formula & symmetry & case & functional & remark & result \\
\hline
bare (010) surface of NiSi (space group Pnma, b < a and b < c) & - & N atom (bonded to 2 C and Ta, and to Ni of the surface) of intact adsorbed Ta(NMe2)5, coverage 0.44 per nm² & PBEsol ΔSCF on r2SCAN+rVV10 geometries & not checked against measurements; the thin slab distorts; the surface is metastable, as it has a lower form; at best metastable, as a reacted form is lower & core-level N 1s binding-energy shift (relative to N bonded to 2 C and Ta in gaseous Ta(NMe2)5, a mean over 5 such atoms, after adding the adsorbate-free surface's work function) 0.36 eV \\
SiO2 on polar GaN surfaces & - & N atom (bonded to 1 Si at 1.83 Å and 3 Ga at 1.93 to 1.96 Å; 3.1 Å from the defect's centre; 0.7 Å into the GaN from the interface at the N face (000-1) of GaN) at an N dangling bond (backed by three Ga) with O in place of the N (charge 0; 1.1 Å into the GaN from the interface at the N face (000-1) of GaN) in a stack & r2SCAN ΔSCF on HSE06 geometries & atoms' shifts narrowly missed their lab check; one small model of the interface & core-level N 1s binding-energy shift (relative to the mean line inside the GaN without the defect) 0.25 eV \\
wurtzite GaN & P63mc & Zn on Ga's site next to interstitial Be, charge +1, atom: N with 1 Be at 1.66 Å, 3 Ga at 1.99 to 2.04 Å and 1 Zn at 2.16 Å, 1.7 Å from the defect & HSE06 ΔSCF on r2SCAN geometries & such values missed their lab check & core-level N 1s binding-energy shift (relative to the perfect crystal) 0.71 eV \\
α-cristobalite SiO2(101) with 4.9 single silanols per nm² & - & N atom (in a molecule with no bond to the surface; bonded to C and Mo; one of 2 alike) of intact adsorbed Mo(NtBu)2(NMe2)2, coverage 0.61 per nm² & HSE06 ΔSCF on r2SCAN+rVV10 geometries & not checked against measurements & core-level N 1s binding-energy shift (relative to N bonded to C and Mo in gaseous Mo(NtBu)2(NMe2)2) 1.01 eV \\
amorphous InGaZnO4 with 6.9 OH per nm² & - & N atom (in C8H20N2OTa; bonded to 2 C and Ta) of the adsorbed product of the step O-Ta(NtBu)(NEt2)2* + H2O → O-Ta(NtBu)(NEt2)(OH)* + HNEt2 (earlier: Ta(NtBu)(NEt2)3 binds at O-H and loses NEt2 as HNEt2), coverage 0.86 per nm² & PBEsol ΔSCF on r2SCAN+rVV10 geometries & not checked against measurements; one small patch, and a learned potential made the glass; the surface is metastable, as it has a lower form; the product may have lower forms & core-level N 1s binding-energy shift (relative to N bonded to 2 C and Ta in gaseous Ta(NtBu)(NEt2)3) -0.80 eV \\
Si3N4 on polar Al0.25Ga0.75N surfaces & - & N atom (bonded to 2 Al at 1.84 to 1.94 Å and 2 Ga at 1.90 to 1.91 Å; 4.6 Å from the defect's centre; 1.3 Å into the Al0.25Ga0.75N from the interface at the N face (000-1) of Al0.25Ga0.75N) at an N vacancy (charge +3; 5.8 Å into the Al0.25Ga0.75N from the interface at the N face (000-1) of Al0.25Ga0.75N) in a stack & PBEsol ΔSCF on HSE06 geometries & atoms' shifts narrowly missed their lab check; one small model of the interface & core-level N 1s binding-energy shift (relative to the mean line inside the Al0.25Ga0.75N without the defect) 0.66 eV; initial-state part of the N 1s shift (relative to the mean line inside the Al0.25Ga0.75N without the defect) 0.44 eV; final-state (screening) part of the N 1s shift (relative to the mean line inside the Al0.25Ga0.75N without the defect) 0.22 eV \\
monoclinic-phase HfO2(001) capacitor with TaN(001) electrodes & - & N atom (bonded to 1 Ta at 1.97 Å and 2 Hf at 2.02 to 2.08 Å; 0.2 Å from the defect's centre; 1.9 Å into the monoclinic HfO2(001) from the electrode's outer plane) at an O vacancy (2.0 Å into the monoclinic HfO2(001) from the electrode's outer plane) in a stack & LAK ΔSCF on r2SCAN geometries & atoms' shifts narrowly missed their lab check; one small model of the interface; the stack has a lower, rebuilt form; atoms move off their sites & core-level N 1s binding-energy shift (relative to the same atom without the defect) -0.48 eV \\
clean (0001) surface of β-Si3N4 & - & N atom (bonded to C and Ta) of intact adsorbed Ta(NtBu)(NEt2)3, coverage 0.67 per nm² & HSE06 ΔSCF on r2SCAN+rVV10 geometries & not checked against measurements; the surface is metastable, as it has a lower form & core-level N 1s binding-energy shift (relative to N bonded to C and Ta in gaseous Ta(NtBu)(NEt2)3) 1.51 eV \\
gaseous trimethylamine (NMe3) & - & N atom (bonded to 3 C), isolated molecule & CCSD(T) with a fixed core hole on r2SCAN+rVV10 geometries & - & core-level N 1s binding-energy shift (relative to N bonded to 3 H in gaseous NH3) -0.80 eV \\
monoclinic ZrO2(001) hydroxylated to 7.5 bridged OH groups/nm² & - & N atom (in C7H11HfN; bonded to 2 C and Hf, and to Zr of the surface) of the adsorbed product of the step O-H* + O-Hf(C5H5)(NMe2)2* → (O)2Hf(C5H5)(NMe2)* + HNMe2 (earlier: HfCp(NMe2)3 binds at O-H and loses NMe2 as HNMe2), coverage 0.93 per nm² & r2SCAN ΔSCF on r2SCAN+rVV10 geometries & not checked against measurements; the product may have lower forms & core-level N 1s binding-energy shift (relative to N bonded to 2 C and Hf in gaseous HfCp(NMe2)3, a mean over 3 such atoms) -0.04 eV; initial-state part of the N 1s shift (relative to N bonded to 2 C and Hf in gaseous HfCp(NMe2)3, a mean over 3 such atoms) 0.95 eV; final-state (screening) part of the N 1s shift (relative to N bonded to 2 C and Hf in gaseous HfCp(NMe2)3, a mean over 3 such atoms) -0.99 eV \\
sinoite (disilicon dinitride oxide) & - & H at an interstitial site adjacent to an O monovacancy, charge +1, atom: N with 3 Si at 1.69 to 1.75 Å, 2.6 Å from the defect & r2SCAN ΔSCF & such values missed their lab check; the H fills the vacancy & core-level N 1s binding-energy shift (relative to the perfect crystal) 0.97 eV; initial-state part of the N 1s shift (relative to the perfect crystal) 1.13 eV; final-state (screening) part of the N 1s shift (relative to the perfect crystal) -0.16 eV \\
gaseous 1,2,4-triazole & - & N atom (bonded to C and N), isolated molecule & all-electron r2SCAN ΔSCF on r2SCAN+rVV10 geometries & - & core-level N 1s binding-energy shift (relative to N bonded to 3 H in gaseous NH3) 0.28 eV \\
Si2N2O on (001) silicon & - & N atom (bonded to 2 Si at 1.66 to 1.69 Å with an angle of 138°; 3.5 Å from the defect's centre; 0.3 Å into the Si from the interface) at an N vacancy (charge -1; 3.2 Å into the amorphous Si2N2O from the interface) in a stack & r2SCAN ΔSCF on HSE06 geometries & atoms' shifts narrowly missed their lab check; one small model of the interface & core-level N 1s binding-energy shift (relative to the same atom without the defect) -2.46 eV \\
h-boron nitride & - & H at an interstitial site adjacent to Si substituting for B, at the measured lattice, charge 0, atom: N with 2 B at 1.43 Å and 1 Si at 1.68 Å, 1.7 Å from the defect & HSE06 ΔSCF on r2SCAN geometries & such values missed their lab check & core-level N 1s binding-energy shift (relative to the perfect crystal) -0.37 eV \\
bare Ti(0001) slab & - & N atom (in C5H14NSi; bonded to 2 C and Si, and to Ti of the surface) of reacted SiMe3(NMe2) (split into C5H14NSi (on Ti) and H (on Ti)), coverage 0.84 per nm² & RPBE ΔSCF on r2SCAN+rVV10 geometries & not checked against measurements; other products may be lower & core-level N 1s binding-energy shift (relative to N bonded to 2 C and Si in gaseous SiMe3(NMe2), after adding the adsorbate-free surface's work function) 0.04 eV \\
Si3N4 on polar GaN surfaces & - & N atom (bonded to 4 Si at 1.85 to 2.07 Å; 3.2 Å from the defect's centre; 5.5 Å into the amorphous Si3N4 from the interface at the N face (000-1) of GaN) at an N vacancy (charge +3; 3.7 Å into the amorphous Si3N4 from the interface at the Ga face (0001) of GaN) in a stack & HSE06 ΔSCF & atoms' shifts narrowly missed their lab check; one small model of the interface; includes a wider rearrangement of the stack; a bond of the stack has broken; a lower structure may be missing; includes this model's interface dipole & core-level N 1s binding-energy shift (relative to the mean line inside the GaN without the defect) 2.37 eV \\
clean (110) face of TiO2 in the rutile structure & - & N atom (in C6H18HfN3; bonded to 2 C and Hf) of reacted Hf(NMe2)4 (split into C6H18HfN3 (on O and Ti) and C2H6N (on Ti)), coverage 0.87 per nm² & HSE06 ΔSCF on r2SCAN+rVV10 geometries & not checked against measurements; other products may be lower & core-level N 1s binding-energy shift (relative to N bonded to 2 C and Hf in gaseous Hf(NMe2)4) 0.85 eV \\
HfO2(001) (monoclinic, clean surface) & - & N atom (in C4H13N2Si; bonded to 2 C and Si) of reacted SiH(NMe2)3 (split into C4H13N2Si (on Hf and O) and C2H6N (on Hf)), coverage 0.95 per nm² & PBEsol ΔSCF on r2SCAN+rVV10 geometries & not checked against measurements; the surface is metastable, as it has a lower form; other products may be lower & core-level N 1s binding-energy shift (relative to N bonded to 2 C and Si in gaseous SiH(NMe2)3) 0.29 eV \\
hydroxylated (0001) surface of α-Al2O3 with OH coverages of 5.1 nm⁻² (terminal) and 5.1 nm⁻² (bridging) & - & N atom (bonded to 2 C, and to Al of the surface) of intact adsorbed pyridine, coverage 0.73 per nm² & r2SCAN ΔSCF on r2SCAN+rVV10 geometries & not checked against measurements; a bond of the surface opens & core-level N 1s binding-energy shift (relative to N bonded to 2 C in gaseous pyridine) 1.66 eV; initial-state part of the N 1s shift (relative to N bonded to 2 C in gaseous pyridine) 2.77 eV; final-state (screening) part of the N 1s shift (relative to N bonded to 2 C in gaseous pyridine) -1.11 eV \\
bare, unpassivated (001) surface of the C54 polymorph of TiSi2 & - & N atom (bonded to C and W) of intact adsorbed W(NtBu)2(NMe2)2, coverage 0.64 per nm² & PBEsol ΔSCF on r2SCAN+rVV10 geometries & not checked against measurements; the thin slab distorts; the surface is metastable, as it has a lower form; partly dissociated, with a bond stretched by over 18%; a bond of the surface opens & core-level N 1s binding-energy shift (relative to N bonded to C and W in gaseous W(NtBu)2(NMe2)2, after adding the adsorbate-free surface's work function) -1.59 eV \\
Al2O3 on GaN(0001) & - & N atom (bonded to 4 Ga at 1.89 to 1.96 Å; 3.4 Å from the defect's centre; 1.6 Å into the GaN from the interface at the Ga face (0001) of GaN) at an N vacancy with added F (charge 0; 0.4 Å into the GaN from the interface at the Ga face (0001) of GaN) in a stack & PBEsol ΔSCF on HSE06 geometries & atoms' shifts narrowly missed their lab check; one small model of the interface; the glass has partly ordered & core-level N 1s binding-energy shift (relative to the same atom without the defect) 0.26 eV; initial-state part of the N 1s shift (relative to the same atom without the defect) 0.32 eV; final-state (screening) part of the N 1s shift (relative to the same atom without the defect) -0.06 eV \\
bare MgO(100) & - & N atom (bonded to 2 C and Si, and to Mg of the surface; one of 2 alike) of intact adsorbed SiMe2(NMe2)2, coverage 0.71 per nm² & PBEsol ΔSCF on r2SCAN+rVV10 geometries & not checked against measurements & core-level N 1s binding-energy shift (relative to N bonded to 2 C and Si in gaseous SiMe2(NMe2)2) 0.26 eV \\
Si(100)-(2×1), with one OH and one H on each dimer, and every OH on the same side of the row & - & N atom (bonded to 2 C and Al; one of 2 alike) of intact adsorbed Al(NMe2)3, coverage 0.85 per nm² & r2SCAN ΔSCF on r2SCAN+rVV10 geometries & not checked against measurements; the surface is metastable, as it has a lower form; at best metastable, as a reacted form is lower & core-level N 1s binding-energy shift (relative to N bonded to 2 C and Al in gaseous Al(NMe2)3) -1.75 eV; initial-state part of the N 1s shift (relative to N bonded to 2 C and Al in gaseous Al(NMe2)3) -0.62 eV; final-state (screening) part of the N 1s shift (relative to N bonded to 2 C and Al in gaseous Al(NMe2)3) -1.13 eV \\
HfZrO4 (HZO) & Pc, monoclinic & Ta substituting for Hf adjacent to N substituting for O, polar orthorhombic phase, Hf and Zr in alternate (001) planes, charge +2, on the O site with 2 Hf at 2.04 to 2.13 Å and 1 Zr at 2.17 Å, atom: N with 1 O at 1.55 Å, 1 Ta at 2.13 Å, 1 Hf at 2.18 Å and 1 Zr at 2.33 Å, part of the defect & HSE06 ΔSCF on r2SCAN geometries & such values missed their lab check & core-level N 1s binding-energy shift (relative to N on O's site at charge -1) 3.26 eV \\
bare Cu(111) slab & - & N atom (bonded to 2 C and Sn; one of 2 alike) of intact adsorbed Sn(NMe2)4, coverage 0.67 per nm² & RPBE ΔSCF on r2SCAN+rVV10 geometries & not checked against measurements; partly dissociated, with a bond stretched by over 18%; at best metastable, as a reacted form is lower & core-level N 1s binding-energy shift (relative to N bonded to 2 C and Sn in gaseous Sn(NMe2)4, after adding the adsorbate-free surface's work function) -1.46 eV \\
Ru(0001) surface with a 1/4 ML p(2×2) oxygen adlayer in hcp hollow sites & - & N atom (in C4H11NSi; bonded to 2 C and Si, and to Ru of the surface) of reacted SiH3(NEt2) (split into C4H11NSi (on O and Ru) and 2 × H (on Ru)), coverage 0.99 per nm² & r2SCAN ΔSCF on r2SCAN+rVV10 geometries & not checked against measurements; other products may be lower & core-level N 1s binding-energy shift (relative to N bonded to 2 C and Si in gaseous SiH3(NEt2), after adding the adsorbate-free surface's work function) -0.22 eV; initial-state part of the N 1s shift (relative to N bonded to 2 C and Si in gaseous SiH3(NEt2), after adding the adsorbate-free surface's work function) 2.50 eV; final-state (screening) part of the N 1s shift (relative to N bonded to 2 C and Si in gaseous SiH3(NEt2), after adding the adsorbate-free surface's work function) -2.72 eV \\
Si4O5N2 on Si(001) & - & N atom (bonded to 1 H at 1.03 Å and 3 Si at 1.79 to 1.90 Å; bonded to the added H; 0.5 Å into the amorphous Si4O5N2 from the interface) at a regular Si-Si bond with added 2 H (charge +2; 0.6 Å into the Si from the interface) in a stack & PBEsol ΔSCF on HSE06 geometries & atoms' shifts narrowly missed their lab check; one small model of the interface & core-level N 1s binding-energy shift (relative to the mean line inside the amorphous Si4O5N2 without the defect) 1.80 eV; initial-state part of the N 1s shift (relative to the mean line inside the amorphous Si4O5N2 without the defect) 2.24 eV; final-state (screening) part of the N 1s shift (relative to the mean line inside the amorphous Si4O5N2 without the defect) -0.44 eV \\
wurtzite AlN & P63mc & Ga on Al's site next to Zr on Al's site, charge +1, atom: N with 2 Al at 1.90 Å, 1 Ga at 1.97 Å and 1 Zr at 2.06 Å, 2.0 Å from the defect & PBEsol ΔSCF on r2SCAN geometries & such values missed their lab check & core-level N 1s binding-energy shift (relative to the perfect crystal) 0.69 eV \\
bare Ta(110) slab & - & N atom (in NH; bonded to H, and to 4 Ta of the surface) of the adsorbed product of the step NH2* → NH* + H* (earlier: NH2 is adsorbed alone), coverage 0.81 per nm² & RPBE ΔSCF on r2SCAN+rVV10 geometries & not checked against measurements; the product may have lower forms & core-level N 1s binding-energy shift (relative to N bonded to 3 H in gaseous NH3, after adding the adsorbate-free surface's work function) -3.48 eV \\
clean Cu2O(111) & - & N atom (bonded to 2 C and Si, and to Cu of the surface) of intact adsorbed SiMe3(NMe2), coverage 0.81 per nm² & r2SCAN ΔSCF on r2SCAN+rVV10 geometries & not checked against measurements; another termination may be more stable; the surface is metastable, as it has a lower form & core-level N 1s binding-energy shift (relative to N bonded to 2 C and Si in gaseous SiMe3(NMe2)) 1.14 eV; initial-state part of the N 1s shift (relative to N bonded to 2 C and Si in gaseous SiMe3(NMe2)) 2.98 eV; final-state (screening) part of the N 1s shift (relative to N bonded to 2 C and Si in gaseous SiMe3(NMe2)) -1.84 eV \\
bare W(110) slab & - & N atom (in C4H12N2Ti; bonded to 2 C and Ti, and to W of the surface) of the adsorbed product of the step Ti(NMe2)3* → Ti(NMe2)2* + NMe2* (earlier: Ti(NMe2)4 dissociates at its bond to NMe2), coverage 0.88 per nm² & r2SCAN ΔSCF on r2SCAN+rVV10 geometries & not checked against measurements; the product may have lower forms & core-level N 1s binding-energy shift (relative to N bonded to 2 C and Ti in gaseous Ti(NMe2)4, after adding the adsorbate-free surface's work function) 0.53 eV; initial-state part of the N 1s shift (relative to N bonded to 2 C and Ti in gaseous Ti(NMe2)4, after adding the adsorbate-free surface's work function) 2.58 eV; final-state (screening) part of the N 1s shift (relative to N bonded to 2 C and Ti in gaseous Ti(NMe2)4, after adding the adsorbate-free surface's work function) -2.05 eV \\
4H-silicon carbide & - & Sc substituting for Si adjacent to N substituting for C, 4H polytype, charge 0, on the C site with 4 Si at 1.88 to 1.90 Å and the Si site with 4 C at 1.88 to 1.89 Å, atom: N with 3 Si at 1.83 Å and 1 Sc at 2.11 Å, part of the defect & PBEsol ΔSCF on r2SCAN geometries & such values missed their lab check & core-level N 1s binding-energy shift (relative to N on C's site at charge +1) -1.13 eV \\